At the r2SCAN+rVV10 level, a self-trapped electron in Ba3In2P4 in C2/c (remark: no self-trapped carrier was found) shows a stabilisation energy of the self-trapped state of 0.00 eV.

At the r2SCAN+rVV10 level, PaHS2 in R3m shows an average volume per atom of 19.6 A^3/atom.

At the r2SCAN+U level, a random alloy of CaFe0.75V0.25O3 in Pnma shows an average V–O nearest-neighbor distance of 1.90 Å and an average Fe–O nearest-neighbor distance of 1.96 Å.

According to DD-RSH-CAM, an O self-interstitial in β-lead monoxide in Pbcm has a transition level ε(+2/0) measured from the VBM of 1.02 eV, a transition level ε(+2/0) measured down from the CBM of 2.36 eV, a transition level ε(0/−2) measured from the VBM of 2.29 eV and a transition level ε(0/−2) measured down from the CBM of 1.09 eV.